DFT results

the first transition state in the aqueous cleavage of the Si-Sn bond of SiH3-SnH3 (a cluster model of SiGeSn) by HF (3 further explicit waters, etchant at 1 mol/L, associative path; at this point: Si-F forms and 2 H transfers) was studied in ωB97M-V/SMD//B3LYP-D4, where its Si(central)–Sn(leaving) Wiberg index equals 0.79, its intrinsic atomic orbital partial charge on the central silicon atom equals 0.64 e, its IAO charge on the leaving Sn equals 0.26 e and its WBI of the forming Si–F bond equals 0.28.

Within ωB97M-V/SMD//B3LYP-D4, the intermediate in the aqueous oxidation of the Si-Sn bond of SiF3-SnH3 (a cluster model of SiGeSn) by H2O2 (3 further explicit waters, etchant at 1 mol/L, multistep oxidation; at this point: adduct) is found to have a Si(central)–Sn(leaving) Wiberg index of 0.83, an intrinsic atomic orbital partial charge on the central silicon atom of 1.62 e, an IAO charge on the leaving Sn of 0.39 e and a Wiberg bond order of the new Si–O bond of 0.52.

Within ωB97M-V/SMD//B3LYP-D4, transition state 2 for aqueous-phase rupture of the Si–Sn bond by H₂O in a Si(OH)₃-SnH₃ cluster representing SiGeSn (3 further explicit waters, in pure water, associative path; at this point: Si-Sn breaks) is found to have a Si(central)–Sn(leaving) Wiberg index of 0.37, an intrinsic atomic orbital partial charge on the central silicon atom of 1.80 e and an IAO charge on the leaving Sn of -0.04 e.

Within ωB97M-V/SMD//B3LYP-D4, TS1 for Si-Sn cleavage of Si(OH)₃-SnH₃ (SiGeSn cluster model) by aqueous F⁻ (3 further explicit waters, etchant at 1 mol/L, associative path; at this point: Si-F forms) is found to have a Si(central)–Sn(leaving) Wiberg index of 0.87, an intrinsic atomic orbital partial charge on the central silicon atom of 1.50 e, an IAO charge on the leaving Sn of 0.40 e and a WBI of the forming Si–F bond of 0.22.

TS1 for Si-Sn cleavage of SiH₂(OH)-SnH₃ (SiGeSn cluster model) by aqueous F⁻ (3 further explicit waters, etchant at 1 mol/L, direct path with no adduct; at this point: Si-F forms and Si-Sn breaks) was studied in ωB97M-V/SMD//B3LYP-D4, where its Si(central)–Sn(leaving) Wiberg index equals 0.90, its intrinsic atomic orbital partial charge on the central silicon atom equals 0.89 e, its IAO charge on the leaving Sn equals 0.39 e and its WBI of the forming Si–F bond equals 0.14.

Within ωB97M-V/SMD//B3LYP-D4, the second transition state in the aqueous oxidation of the Si-Sn bond of SiH3-SnH3 (a cluster model of SiGeSn) by H2O2 (3 further explicit waters, etchant at 1 mol/L, multistep oxidation; at this point: Sn-O forms, O-O breaks and 2 H transfers) is found to have a Si(central)–Sn(leaving) Wiberg index of 0.03, an intrinsic atomic orbital partial charge on the central silicon atom of 1.02 e and an IAO charge on the leaving Sn of -0.16 e.

the second transition state in the aqueous oxidation of the Si-Sn bond of SiH2(OH)-SnH3 (a cluster model of SiGeSn) by peracetic acid (3 further explicit waters, etchant at 1 mol/L, multistep oxidation; at this point: Sn-O forms, Si-Sn breaks, O-O breaks and H transfer) was studied in ωB97M-V/SMD//B3LYP-D4, where its Si(central)–Sn(leaving) Wiberg index equals 0.83, its intrinsic atomic orbital partial charge on the central silicon atom equals 0.90 e and its IAO charge on the leaving Sn equals 0.39 e.

Within ωB97M-V/SMD//B3LYP-D4, TS2 for Si–Sn cleavage in Si(OH)₃-SnH₃ (SiGeSn cluster model) by F⁻ in water (3 further explicit waters, etchant at 1 mol/L, associative path; at this point: Si-Sn breaks) is found to have a Si(central)–Sn(leaving) Wiberg index of 0.41, an intrinsic atomic orbital partial charge on the central silicon atom of 1.82 e and an IAO charge on the leaving Sn of -0.04 e.

Within ωB97M-V/SMD//B3LYP-D4, the second activated complex formed when an aqueous HF₂⁻ ion cleaves the silicon–tin bond of the SiGeSn model compound Si(OH)₃-SnH₃ (3 further explicit waters, etchant at 1 mol/L, associative path; at this point: Si-Sn breaks) is found to have a Si(central)–Sn(leaving) Wiberg index of 0.42, an intrinsic atomic orbital partial charge on the central silicon atom of 1.82 e and an IAO charge on the leaving Sn of -0.05 e.